Simulation summary

Sc4TiSb5 (I4/mmm); GGA-PBEsol; DOS within ~0.2 eV of EF: 0.395 states/eV per atom; Voigt–Reuss–Hill shear modulus: 38.51 GPa; aggregate Young's modulus Y (VRH): 98.92 GPa; C11: 125.6 GPa; C12: 80.09 GPa; C13: 23.73 GPa
RbK2H2F (I4/mmm, #139), neutral vacancy on the H sublattice, cell size N_atoms = 30; LDA; net spin magnetization integrated over the cell: 1 μ_B; maximum local spin moment: 0.126 μ_B
AgCuGa4 (P4/mmm); r2SCAN+rVV10; DOS within ~0.4 eV of EF: 0.279 states/eV per atom
Ti3B2 (P4/mbm, #127); r²SCAN; a: 6.034 Å; cell length c: 3.225 Å
Sn2Ge3SiN8 (Imm2, #44), substitutional C impurity at the Ge site (4-fold site), 1-in-6 replacement; r²SCAN (remark: doubtful: two programs disagree under PBEsol); cell length c: 8.525 Å; average distance from the impurity site to the 4 nearest atoms: 1.899 Å; relative change in mean atomic volume: 1.058 %
Cs2KRbIn4O4 (P1, #1); SOGGA; formation energy referenced to the Cm phases of CsRbIn2O2 and CsKIn2O2: 0.542 meV/atom
Cs3KH4S2Se2 (P1, #1); r²SCAN; average bond length from K to its 10 closest atoms: 3.492 Å
Au2Sb (P63/mmc), (11-20) surface, 8.3 Å film; r²SCAN; surface energy γ: 0.79 J/m^2
Pb6S5Se (P-3m1, #164), substitutional N impurity at the S site (site 2 of 3), 1-in-15 replacement; r²SCAN; a: 4.211 Å; cell length c: 20.64 Å; average distance from the impurity site to the 6 nearest atoms: 2.645 Å; relative change in mean atomic volume: -2.654 %
ScZn2Ge (P4/mmm), neutral Ge vacancy, 32-atom cell; r²SCAN; mean outward relaxation of the nearest neighbours around the defect: -0.040 Å; largest displacement magnitude among host-lattice atoms: 0.075 Å
Bi2O2ClBr, freestanding sheet, -2% in-plane biaxial strain; GGA-PBEsol; a: 3.794 Å; out-of-plane distance between the outermost atoms: 5.600 Å
Fe6ZrGe4(0001) (R-3m, #166), 19.7-Å-thick slab; SOGGA (remark: not the ground state); vacuum work function: 4.97 eV
Sr5Ge3 (I4/mcm), Si substituting for Ge (8-fold site), 1 in 12; HSE06; DOS within ~0.4 eV of EF: 0.343 states/eV per atom
VAl5, (10-10) film, about 13 Å thick ({11-20} on the underlying hexagonal axes), with In for the outermost Al; HSE03; net magnetic moment μ: 0.33 μ_B/atom
Y6ZnSe5 (C2/m), neutral Y vacancy (site 1 of 2), 36-atom cell; r²SCAN; DOS within ~0.4 eV of EF: 0.354 states/eV per atom
Sc3Zr (P-6m2), Hf substituting for Zr, 1 in 9; vdW-DF2; DOS within ~0.4 eV of EF: 1.649 states/eV per atom